Relaxed structures from a DFT study of a free-standing (011) film of 8 cation layers cut from polar orthorhombic (Pca21) Hf0.5Zr0.5O2; polar axis c, Hf and Zr in alternate planes, 1×2 cell, with 1 × (OH⁻ added on the positive face and H⁺ added on the negative face) per 75 Å² cell

They can include metastable forms, forms that only their symmetry keeps from distorting, and reference structures, such as a clean host or a free molecule. Many lattices were held, and may come from another functional. Learned potentials proposed many of the starting structures, and made any amorphous part.

A film (2 H, 16 Hf, 65 O and 16 Zr atoms), relaxed in r2SCAN+rVV10:
99
Lattice="5.2481 0 0 0.0364 14.2837 0 0 0 29.8" pbc="T T F"
H 4.742 7.156 6.986
O 5.179 6.714 7.713
O 4.082 1.575 9.468
O 1.393 8.935 9.524
O 4.09 8.911 9.472
O 1.379 1.713 9.579
Hf 0.161 7.284 9.571
O 1.024 12.472 9.743
Hf 0.206 0.084 9.864
O 3.55 4.325 9.945
O 0.887 5.252 9.916
O 3.712 11.779 9.909
Zr 0.048 3.365 10.007
Zr 0.084 10.534 10.021
O 3.981 6.929 11.065
Hf 2.802 8.774 11.105
Hf 2.824 1.665 11.154
Zr 2.48 5.327 11.298
Zr 2.565 12.463 11.346
O 4.09 14.101 11.285
O 1.364 7.256 11.413
O 1.405 0.09 11.501
O 1.656 10.533 11.617
O 1.67 3.336 11.706
O 4.425 9.958 11.742
O 4.505 2.699 11.757
O 3.871 5.099 12.958
Zr 5.072 7.033 13.029
O 3.826 12.245 13.047
O 1.261 5.407 13.218
O 3.266 8.157 13.207
Zr 5.078 14.182 13.233
O 3.225 1.042 13.295
O 1.223 12.526 13.266
Hf 0.176 3.596 13.355
Hf 0.163 10.723 13.372
O 0.695 8.711 13.756
O 0.659 1.588 13.852
O 4.033 3.361 14.845
Hf 2.804 5.218 14.838
O 4.058 10.481 14.862
Hf 2.778 12.348 14.915
Zr 2.451 1.724 15.032
O 4.524 6.451 15.02
Zr 2.483 8.835 14.975
O 1.46 10.727 15.05
O 1.435 3.633 15.055
O 4.504 13.583 15.13
O 1.885 6.873 15.544
O 1.87 14.029 15.574
O 3.807 8.668 16.606
O 3.795 1.547 16.651
Zr 5.041 3.415 16.792
O 3.269 4.653 16.827
Hf 0.127 7.109 16.771
O 1.189 8.922 16.823
Zr 5.072 10.536 16.82
O 1.172 1.821 16.881
O 3.284 11.748 16.867
Hf 0.147 14.271 16.89
O 0.646 5.148 17.322
O 0.662 12.282 17.322
O 3.986 6.876 18.338
Hf 2.728 8.78 18.439
O 4.019 14.036 18.43
Hf 2.728 1.636 18.488
O 1.375 0.025 18.648
Zr 2.4 5.266 18.55
O 1.355 7.162 18.629
Zr 2.417 12.437 18.576
O 4.435 2.922 18.728
O 4.474 9.938 18.726
O 1.797 3.331 19.136
O 1.788 10.436 19.087
O 3.783 12.153 20.128
O 3.757 5.143 20.188
Zr 5.031 6.966 20.177
O 3.259 1.094 20.425
O 3.253 8.146 20.383
Zr 5.024 14.051 20.424
O 1.156 5.378 20.46
O 1.214 12.481 20.455
Hf 0.02 3.543 20.598
Hf 0.067 10.656 20.601
O 0.618 1.578 20.913
O 0.651 8.657 20.9
Hf 2.651 5.159 21.945
Hf 2.718 12.306 21.942
Zr 2.312 1.692 22.049
O 3.814 3.326 22.039
Zr 2.367 8.815 22.032
O 3.856 10.363 22.025
O 4.469 13.357 22.148
O 4.523 6.346 22.208
O 1.348 3.618 22.295
O 1.4 10.669 22.264
O 2.049 14.126 22.688
H 0.023 6.477 22.814
O 2.006 6.934 22.77

A film (2 H, 16 Hf, 65 O and 16 Zr atoms), relaxed in r2SCAN+rVV10:
99
Lattice="5.2481 0 0 0.0364 14.2837 0 0 0 31.8" pbc="T T F"
H 0.323 13.35 6.998
O 0.067 14.053 7.591
O 1.513 1.904 9.377
O 4.235 1.911 9.445
Hf 0.255 0.23 9.46
O 4.177 8.627 9.507
O 1.471 5.271 9.555
O 4.227 5.275 9.612
O 1.434 8.806 9.592
O 3.653 11.522 9.741
Zr 0.288 3.563 9.847
O 0.952 12.412 9.786
Hf 0.311 7.061 9.884
Zr 0.141 10.448 9.95
O 4.079 14.15 10.938
Hf 2.864 1.731 10.972
Zr 2.894 5.312 11.141
Hf 2.91 8.762 11.14
Zr 2.577 12.449 11.083
O 1.439 0.178 11.247
O 1.74 7.053 11.368
O 4.236 3.407 11.453
O 1.624 3.464 11.486
O 4.354 7.032 11.465
O 1.732 10.519 11.581
O 4.497 9.994 11.683
O 3.893 12.339 12.85
Zr 5.138 14.206 12.861
O 3.352 1.283 13.004
O 3.705 5.266 13.123
O 1.284 12.613 13.09
Hf 0.056 3.66 13.234
O 1.072 5.397 13.279
O 3.292 8.313 13.328
Hf 0.213 10.807 13.268
O 0.696 1.678 13.497
Zr 5.09 7.091 13.483
O 0.74 8.858 13.679
Hf 2.818 12.431 14.692
Zr 2.441 1.774 14.792
O 3.977 3.419 14.755
O 4.088 10.594 14.8
O 4.497 13.766 14.84
Hf 2.605 5.308 14.853
O 1.36 3.61 14.981
Zr 2.447 8.935 15.033
O 1.49 10.845 14.974
O 4.229 6.636 15.283
O 1.556 6.997 15.321
O 1.861 14.127 15.314
O 3.733 1.607 16.459
Hf 0.084 0.01 16.589
Zr 4.987 3.445 16.637
O 1.108 1.819 16.735
O 3.305 12.025 16.681
O 3.176 4.67 16.78
O 3.677 8.824 16.773
Zr 5 10.644 16.758
O 1.066 9.046 16.878
Hf 0.09 7.225 16.988
O 0.684 12.392 17.154
O 0.549 5.168 17.253
O 4.004 14.136 18.173
Hf 2.663 1.644 18.281
O 1.745 7.079 18.347
Zr 2.415 12.393 18.437
Zr 2.311 5.129 18.513
O 1.334 0.034 18.566
O 4.305 2.969 18.579
O 4.285 7.238 18.713
Hf 2.735 8.857 18.71
O 4.256 10.498 18.695
O 1.678 10.604 19.021
O 1.631 3.212 19.063
Zr 5.005 14.115 19.956
O 3.602 5.117 20.184
O 3.436 12.762 20.212
O 3.284 1.234 20.261
O 0.916 5.254 20.285
Hf 5.075 3.421 20.488
O 1.019 8.591 20.452
Hf 0.028 10.473 20.592
O 0.847 12.511 20.562
Zr 4.959 6.982 20.697
O 3.686 8.854 20.659
O 0.527 1.428 20.921
Hf 2.355 5.124 21.813
Zr 2.313 1.708 21.915
Hf 2.517 12.248 21.913
O 3.658 3.331 22.006
O 1.511 10.467 22.093
O 4.127 11.169 22.108
O 1.159 3.506 22.169
O 3.649 6.73 22.205
Zr 2.323 8.49 22.25
O 1.147 6.777 22.294
O 2.513 14.14 22.694
O 2.714 8.809 24.13
H 2.604 9.479 24.802

A film (2 H, 16 Hf, 65 O and 16 Zr atoms), relaxed in r2SCAN+rVV10:
99
Lattice="5.2481 0 0 0.0364 14.2837 0 0 0 29.7" pbc="T T F"
H 0.303 13.297 6.986
O 5.283 13.989 7.586
O 1.486 1.83 9.375
O 4.202 1.839 9.429
Hf 0.23 0.161 9.457
O 1.424 5.214 9.523
O 4.141 8.575 9.451
O 1.396 8.737 9.541
O 4.179 5.176 9.584
O 3.625 11.468 9.734
Zr 0.251 3.482 9.833
Hf 0.268 6.994 9.819
O 0.929 12.349 9.775
Zr 0.106 10.395 9.918
O 4.06 14.089 10.94
Hf 2.846 1.662 10.974
Zr 2.844 5.231 11.112
Hf 2.865 8.7 11.079
Zr 2.55 12.402 11.086
O 1.42 0.11 11.243
O 4.23 3.315 11.45
O 1.64 7.001 11.352
O 4.264 6.959 11.373
O 1.612 3.406 11.461
O 4.464 9.917 11.649
O 1.697 10.45 11.556
O 3.87 12.287 12.842
Zr 5.118 14.158 12.884
O 3.341 1.215 13.014
O 3.698 5.177 13.068
O 1.268 12.554 13.075
Hf 0.056 3.591 13.246
O 3.249 8.231 13.237
Hf 0.179 10.76 13.225
O 1.079 5.337 13.275
Zr 5.079 7.008 13.323
O 0.698 1.61 13.498
O 0.683 8.783 13.676
O 4.048 10.552 14.741
Hf 2.797 12.386 14.701
Zr 2.446 1.715 14.828
O 4.009 3.358 14.78
Hf 2.642 5.219 14.849
Zr 2.436 8.9 14.917
O 1.438 10.805 14.943
O 4.481 13.694 14.872
O 1.392 3.544 14.955
O 4.322 6.506 15.149
O 1.84 14.06 15.347
O 1.682 6.94 15.38
O 3.734 1.551 16.497
O 3.752 8.741 16.572
O 1.122 1.787 16.716
Zr 5.012 3.415 16.718
Zr 5.021 10.596 16.687
O 3.265 11.874 16.706
Hf 0.097 14.28 16.651
O 3.204 4.608 16.795
Hf 0.069 7.177 16.836
O 1.137 8.998 16.793
O 0.607 5.175 17.196
O 0.64 12.331 17.185
O 3.971 14.056 18.234
Hf 2.661 1.666 18.329
O 3.945 6.925 18.358
Hf 2.691 8.82 18.399
Zr 2.384 12.44 18.439
O 1.301 0.042 18.522
Zr 2.344 5.313 18.493
O 4.408 2.822 18.629
O 1.35 7.194 18.562
O 4.393 10.124 18.629
O 1.714 3.319 18.989
O 1.756 10.518 19.023
O 3.707 5.04 20.049
O 3.725 12.325 20.089
Zr 5.006 14.14 20.072
O 3.186 1.037 20.281
O 3.234 8.29 20.337
O 1.13 5.362 20.363
Zr 4.951 6.944 20.353
O 1.124 12.553 20.36
Hf 5.238 3.535 20.504
Hf 5.233 10.725 20.5
O 0.583 1.543 20.802
O 0.591 8.761 20.808
Hf 2.618 12.339 21.845
Zr 2.302 1.701 21.931
O 3.785 3.25 21.937
Hf 2.636 5.191 21.852
O 3.783 10.51 21.947
Zr 2.277 8.873 21.959
O 4.38 6.262 22.071
O 4.49 13.525 22.106
O 1.328 3.552 22.167
O 1.317 10.795 22.197
O 1.953 7.016 22.577
H 5.235 13.657 22.714
O 1.973 14.108 22.673
